DFT results

## CoPt intermetallic, (112̄0) slab, ~8 Å thick ({110} of the parent cubic lattice)
r²SCAN results
magnetic moment: 1.21 μB per atom